Computed values

At the r²SCAN level, Sc3RuIn3Si2 [P-62m] shows a Sc 3d partial density of states at the Fermi level per eV per Sc atom of 0.55, a Ru 4d partial density of states at the Fermi level per eV per Ru atom of 0.29, an In 5s partial density of states at the Fermi level per eV per In atom of 0.021, an In 5p partial density of states at the Fermi level per eV per In atom of 0.14 and a Si 3p partial density of states at the Fermi level per eV per Si atom of 0.088.

According to r²SCAN, LaB2C [R-3m] has a La 5d partial density of states at the Fermi level per eV per La atom of 0.34, a La 4f partial density of states at the Fermi level per eV per La atom of 0.12, a B 2p partial density of states at the Fermi level per eV per B atom of 0.19 and a C 2p partial density of states at the Fermi level per eV per C atom of 0.27.

At the r²SCAN level, CeMgNi2As2 [P-3m1, no. 164] shows a Ce 5d partial density of states at the Fermi level per eV per Ce atom of 0.42, a Ce 4f partial density of states at the Fermi level per eV per Ce atom of 1.69, a Ni 3d partial density of states at the Fermi level per eV per Ni atom of 0.55, an As 4s partial density of states at the Fermi level per eV per As atom of 0.010 and an As 4p partial density of states at the Fermi level per eV per As atom of 0.27.

At the r²SCAN level, La5Sn3C [P63/mcm, no. 193] shows a La 5d partial density of states at the Fermi level per eV per La atom of 0.68, a La 4f partial density of states at the Fermi level per eV per La atom of 0.082, a Sn 5s partial density of states at the Fermi level per eV per Sn atom of 0.009, a Sn 5p partial density of states at the Fermi level per eV per Sn atom of 0.73 and a C 2p partial density of states at the Fermi level per eV per C atom of 0.37.